| Compound | Symmetry | Method | Result |
|---|---|---|---|
| B1 H2 Ni3 | Cmcm, #63 | DFT-r2SCAN | enthalpy of formation -0.1 eV/atom |
| Rh2 Sb1 Te2 | R3m, #160 | r2SCAN+rVV10 | volume 23 Å3/atom |
| Br1 Ge1 O3 Sb1 | R3m, #160 | DFT-HSE06 | calculated min. direct gap 5.41 eV |
| Cu2 Eu1 Li1 P2 | P-3m1, #164 | DFT-r2SCAN | density ρ 6.16 g/cm^3; energy relative to competing phases -27 meV per atom; cohesion energy 3.86 eV/atom; D(EF) 0.60 per eV per atom |